Computed values

Al1 Ga2 Sb1 Se3 (Cm) was studied in r2SCAN+rVV10, where its theoretical least direct gap equals 0.50 eV.

C1 O2 P1 Sc1 Th2 (R3m) was studied in HSE06, where its theoretical least direct gap equals 1.50 eV.

Within HSE06+D3, antimony trisulfide (Pnma) is found to have a theoretical least direct gap of 1.69 eV, a density of 4.91 g/cm³ and an energy above competing phases of -82 meV/atom. When it is measured, the smallest direct gap is 1.72 eV (single crystal, optical absorption) and the density is 4.63 g/cm³ (stibnite, calculated from X-ray cell).

Y2BC2H (Pnma) was studied in HSE06, where its theoretical least direct gap equals 0.91 eV.

Ga3 P4 (C2) was studied in r2SCAN+rVV10, where its theoretical least direct gap equals 1.00 eV.

PbCu6O8 (Fm-3m) was studied in r2SCAN+U, where its theoretical least direct gap equals 0.94 eV.

Within HSE06, O4 Ra1 Ru1 (I41/amd) is found to have a theoretical least direct gap of 2.36 eV.

Within r2SCAN+rVV10, Ga1 In1 Ir1 S5 (Cm) (spin-paired calculation) is found to have a theoretical least direct gap of 0.31 eV.

NaBiCu2F8 (I422) was studied in r2SCAN+U, where its theoretical least direct gap equals 3.29 eV.

Ag3 Cu1 S1 Te1 (P21) was studied in HSE06+D3, where its theoretical least direct gap equals 1.10 eV, its theoretical band gap with spin-orbit coupling equals 0.84 eV, its density equals 7.92 g/cm³ and its energy above competing phases equals 57 meV/atom.

Mg1 O4 Y2 (Fd-3m) was studied in HSE06, where its theoretical least direct gap equals 5.44 eV and its theoretical band gap with spin-orbit coupling equals 5.42 eV.

Within r2SCAN+U+rVV10, Bi2CoSnO6 (C2/c) is found to have a theoretical least direct gap of 2.54 eV.

Cd1 Ce1 H7 Sc1 (C2/m) was studied in r2SCAN, where its theoretical least direct gap equals 0.28 eV.

Within HSE06, Cd1 F1 Na1 O1 (P4/mmm) is found to have a theoretical least direct gap of 3.34 eV and a theoretical band gap with spin-orbit coupling of 1.57 eV.

Ca1 Fe1 Nb1 O6 Sr1 (C2/c) was studied in r2SCANh, where its theoretical least direct gap equals 2.46 eV, its density equals 5.13 g/cm³ and its energy above competing phases equals 27 meV/atom.

Ni3 O12 Si4 (P-1) was studied in r2SCAN+U+rVV10, where its theoretical least direct gap equals 1.02 eV.

Within HSE06, Bi1 F2 N1 O1 Po1 (Pmm2) is found to have a theoretical least direct gap of 1.73 eV.

Within r2SCAN, F6 Ni1 Tl2 (F-43m) is found to have a theoretical least direct gap of 1.85 eV.

Within r2SCAN+U+rVV10, Bi2 Co1 Cu1 O6 (P21/m) is found to have a theoretical least direct gap of 0.40 eV.

Al1 B2 O6 Y1 (C2/c) was studied in r2SCAN0, where its theoretical least direct gap equals 9.07 eV, its density equals 4.58 g/cm³ and its energy above competing phases equals 47 meV/atom.

Ga1 O3 Ti1 (P21/m) was studied in r2SCAN+U, where its theoretical least direct gap equals 2.19 eV.

Within HSE06, magnesite (magnesium carbonate) is found to have a theoretical least direct gap of 7.69 eV.

Within r2SCAN+U, Mg2 Ni1 O3 (P-3m1) is found to have a theoretical least direct gap of 4.33 eV.

Within r2SCAN+rVV10, C2 N4 Zr1 (R3c) is found to have a theoretical least direct gap of 2.38 eV.

S6 Sb2 Si1 (P2/c) was studied in r2SCAN+rVV10, where its theoretical least direct gap equals 1.94 eV.

Cu3 Gd1 O3 (P2221) was studied in r2SCAN, where its theoretical least direct gap equals 1.09 eV.

Ga1 N3 W1 (Pmn21) was studied in r2SCAN, where its theoretical least direct gap equals 0.92 eV.

Be2 Br6 Pd1 (P21/c) was studied in optB86b-vdW, where its theoretical least direct gap equals 1.39 eV.

Cu1 Hg2 Ni1 O4 (P2/c) was studied in HSE06, where its theoretical least direct gap equals 1.82 eV.

Ba1 Mg1 O6 Sr1 W1 (F-43m) was studied in HSE06, where its theoretical least direct gap equals 4.40 eV.

Ge3Si (Pmna) was studied in r2SCAN, where its theoretical least direct gap equals 0.63 eV.

Within r2SCAN+U, B1 Ni1 O4 Zn1 (Pnma) is found to have a theoretical least direct gap of 0.56 eV.